DFT results

formula & space group & theory & remark & ΔH_f [eV/atom] \\
\hline
AgHg3SbO6 & R-3c & r2SCAN+D3(BJ) & doubtful: it includes the strain energy of another functional's geometry & -0.78 \\
Hf₂Ni₄ZnAl & P-3m1, #164 & GAM & doubtful: it includes the strain energy of another functional's geometry & -0.34 \\